monoclinic LuTiTaO₆ in P2₁/c, (001) face by DFT (r2SCAN) -> E_surf 1.2 J/m2
Cr2P4O13 in P21/c by r²SCAN+U -> energy released on reaction with ice 0.56 eV per molecule
tetragonal Sc₄AsS₃ in I4/mmm by isotropic Eliashberg theory in r²SCAN -> r2SCAN superconducting transition temperature from isotropic Eliashberg theory 1.6 K
rhombohedral Ir₃Pt in R3̄m by vdW-DF3-opt2 -> total magnetic moment per atom 0.0 μ_B/atom
hexagonal Sr₃Ir(CN)₃ in P6₃/m, (213̄0) face by DFT (r2SCAN) -> E_surf 0.6 J/m2
rhombohedral MgVO₂ in R3̄m by r²SCAN+U -> G-modulus 121 GPa, tensile modulus 295 GPa
orthorhombic Sc₇Co₂Te₂ in Imm2, (001) face by DFT (r2SCAN) -> E_surf 1.0 J/m2
orthorhombic YSc₂S₄ in Cmcm, (130) face by DFT (r2SCAN) -> E_surf 0.7 J/m2